{"compound": "monoclinic hafnium dioxide", "system": "P_O defect, O sublattice position coordinated by 3 Hf atoms, mean separation 2.08 Å, total spin magnetization 0 μB (charge state +7), 1 μB (charge state +6)", "method": "HISS", "remark": "it has rearranged away from the named sites; one charge is never the lowest (negative U); an unsure charge correction; this method missed its lab check", "transition level (+6/+7) above Ev [eV]": 3.49, "transition level (+6/+7) below Ec [eV]": 3.08}
{"compound": "3C-carborundum", "system": "Mo_i defect", "method": "r²SCAN with HSE06 band edges", "remark": "a lower state may be missing; less sure for a partly filled d or f shell", "double donor level (+1/+2) above Ev [eV]": 1.02, "double donor level (+1/+2) below Ec [eV]": 1.20, "donor level (0/+1) above Ev [eV]": 1.72, "donor level (0/+1) below Ec [eV]": 0.51}
{"compound": "2H-molybdenum(IV) telluride", "space_group": "P63/mmc", "system": "N_Te defect", "method": "r²SCAN+rVV10 with HSE06 band edges", "remark": "this method missed its lab check", "acceptor level (−1/0) above Ev [eV]": 0.35, "acceptor level (−1/0) below Ec [eV]": 0.84}
{"compound": "rhombohedral antimony tritelluride", "system": "Mg_i defect", "method": "DD-RSH-CAM + a hydrogenic model with r²SCAN's band mass", "remark": "an unsure finite-size correction; a lower state may be missing; spin-orbit coupling matters here, and is left out; this method missed its lab check", "double donor level (+1/+2) above Ev [eV]": 0.28, "double donor level (+1/+2) below Ec [eV]": 0.00, "donor level (0/+1) above Ev [eV]": 0.28, "donor level (0/+1) below Ec [eV]": 0.00}
{"compound": "β-trisilicon tetranitride", "space_group": "P63/m", "system": "Ga_Si defect", "method": "G₀W₀@r²SCAN + r²SCAN relaxation energies", "remark": "may be too deep; the host's gap may be too narrow; not converged with the cell's size; not checked against measurements", "acceptor level (−1/0) above Ev [eV]": 0.72}
{"compound": "ordered Ga0.125Al0.875N", "space_group": "Cm", "system": "Ni_i defect, atomically ordered alloy", "method": "r²SCAN with HSE06 band edges", "remark": "a lower state may be missing; less sure for a partly filled d or f shell; a charge may not be stable; the host's gap may be too narrow", "acceptor level (−1/0) above Ev [eV]": 5.07, "acceptor level (−1/0) below Ec [eV]": 0.16, "double acceptor level (−2/−1) above Ev [eV]": 5.11, "double acceptor level (−2/−1) below Ec [eV]": 0.12}
{"compound": "c-indium sesquioxide", "system": "Os_In defect, most stable configuration of each charge state", "method": "HSE", "remark": "its two charges lie on unlike sites or axes; not checked against measurements", "triple donor level (+2/+3) above Ev [eV]": 0.60}
{"compound": "Zn_Sn in free-standing puckered monolayer SnS", "method": "r²SCAN+rVV10 with spin–orbit coupling", "remark": "an unsure charge correction; such values missed their lab check", "transition level (0/+2) above Ev [eV]": -0.20, "transition level (0/+2) below Ec [eV]": 1.98, "absolute (+2/0) transition level (vacuum level = 0) [eV]": -5.16}